{"formula": "O interstitial defect in a low-density amorphous InGaZnO4 network (5.53 g cm⁻³)", "case": "charge -1, with O bonded to Zn at 1.91 Å, Ga at 1.96 Å, Zn at 1.99 Å", "xc": "r2SCAN meta-GGA", "remark": "a learned potential made the glass", "net atomic charge of that O from Bader analysis [e]": -1.10}
{"formula": "O interstitial in amorphous Ga-Zn-O (Ga:Zn = 2:1)", "case": "charge -1, with O bonded to Ga at 1.96 Å, Zn at 2.00 Å, Ga at 2.11 Å, Zn at 2.38 Å", "xc": "r2SCAN meta-GGA", "remark": "a learned potential made the glass", "net atomic charge of that O from Bader analysis [e]": -1.15}